{"formula": "La6RhSn2", "sg": "P-62m", "case": "(10-10) surface, 7.3 Å film", "xc": "BLYP", "workfunction [eV]": 1.56}
{"formula": "ZnCuLa₂Si₂", "sg": "P6̄m2", "case": "(112̄0) surface, 6.2 Å slab", "xc": "hybrid DFT (HSE06)", "remark": "doubtful: it includes the strain energy of another functional's geometry", "E_surf [J m-2]": 1.32}
{"formula": "HgMgTe₂", "sg": "P3m1", "xc": "hybrid DFT (HSE06)", "remark": "doubtful: two programs disagree under PBEsol", "computed E_gap [eV]": 1.00}
{"formula": "AlIrMo", "sg": "Imma", "xc": "GAM", "minimum optical phonon frequency ω_min at the Γ point (imaginary modes negative) [cm^-1]": -69.35}